First-principles data

a-In–Ga–Zn–O with cation ratio In:Ga:Zn = 3:1:2, O atom (bonded to 1 In and 2 Ga; 2.64 Å from the defect) at an O vacancy holding one H (charge -1; as H on metal; the missing O was bonded to 1 In, 1 Ga and 2 Zn; nearest metals Ga at 2.0 Å, Zn at 2.1 Å, Zn at 2.1 Å, In at 2.5 Å and Ga at 3.3 Å) | LAK on r²SCAN geometries (remark: such values missed their lab check; a learned potential made the glass; it may ionize in a larger cell; metals trap two of the electrons, and in HSE06 such forms are almost never as stable as charge +1) | ¹⁷O quadrupolar coupling constant C_Q: 4.27 MHz
gaseous SeS2, name: selenium disulfide | binary-encounter-Bethe (BEB) theory on G0W0 levels//ωB97X-D3(BJ) (remark: not checked against measurements; spin-contaminated) | electron energy at the ionization cross section maximum: 58 eV
ferroelectric LiNbO3 in R3c, Pt interstitial defect (Pt_i) | r²SCAN with HSE06 band edges (remark: a lower state may be missing; a further charge may be stable; the carriers may be the host's own; a charge may not be stable; the guest may have taken a host atom's site) | upper limit of the stable charge-state range: 6 e
hydroxylated (-111) surface of monoclinic HfO2 with 2.3 terminal and 2.3 bridging OH groups per nm², surface Hf atom (bonded to 7 O; 1.8 Å below the adsorbate-free surface's top heavy atom) beside intact adsorbed NbCl5, adsorbed at an areal density of 0.76/nm² | r²SCAN ΔSCF on r²SCAN+rVV10 geometries (remark: its lab check passed, but had no case like this; its calibration, in a metal, may not carry over; a bond of the surface opens; less sure for a transition metal in a compound) | binding energy E_b of the hafnium 4f7/2 level with respect to the vacuum level of the surface without adsorbates (calibrated to one measured line): 21.49 eV
the reaction cyclo[C(CHCH2)CHCHCHCH]* + O* → cyclo[C(CHCH)CHCHCHCH]* + OH* on Rh(100) | harmonic transition-state theory on RPBE//rev-vdW-DF2 | log10(k_f/s⁻¹) at 200 °C, per site at unit coverages: -0.1 | log10(k_f/s⁻¹) at 300 °C, per site at unit coverages: 2.1 | log10(k_f/s⁻¹) at 400 °C, per site at unit coverages: 3.7 | log10 of the reverse reaction rate per site in s⁻¹ at unit coverages and 300 °C: 2.3
(2×2)-O/Ru(0001) (0.25 ML, hcp hollow), O atom (in C12H9Co2O6; bonded to C, and to Ru of the surface; O-C 1.24 Å, O-surface Ru 2.19 Å; one of 2 alike) of reacted dicobalt hexacarbonyl tert-butylacetylene (split into C12H9Co2O6 (on O and Ru) and H (on Ru)), adsorbed at an areal density of 0.57/nm² | RPBE ΔSCF on r²SCAN+rVV10 geometries (remark: not checked against measurements; other products may be lower) | ΔE_B(O 1s) + Φ(adsorbate-free surface), relative to gaseous Co2(CO)6(HC≡CtBu), O bonded to C: -3.41 eV
ZrSiO4 in I4_1/amd, N on the O site (NO), charge +3, spin 1, about C1 symmetry, nucleus: O with 1 Si at 1.62 Å and 2 Zr at 2.16 to 2.27 Å, 2.53 Å from the atom with the most spin | HSE06 hybrid DFT (remark: this charge is never the stable one; a lower, rearranged state exists) | p-orbital spin population in the atom's PAW sphere: 0.043 electrons
cubic Sc2O3 in Ia-3, Zr on the Sc site (ZrSc), charge -1, on the Sc site with 6 O at 2.08 to 2.16 Å, atom: Sc with 6 O at 2.06 to 2.36 Å, 3.4 Å from the defect | HSE06 ΔSCF on r²SCAN geometries (remark: such values missed their lab check, which had only other elements) | Sc 2p binding energy shift with respect to the corresponding site in the pristine bulk: -2.30 eV | Sc 2p core-level binding energy shift relative to the average over Sc sites in the perfect crystal: -2.33 eV